DFT results

Li2HSbS4 (space group P1) by DFT (LDA) (remark: doubtful: it includes the strain energy of another functional's geometry) -> formation energy -0.63 eV per atom
trigonal C2 Hf2 Ti1 W3 (space group P3m1, #156), biaxially strained by +0.75% in the (0001) plane by DFT (r2SCAN) -> density of states within about 0.2 eV of the Fermi level 0.862 states/eV per atom, energy relative to the unstrained cell 1.824 meV/atom, mean in-plane stress, positive in tension 2.779 GPa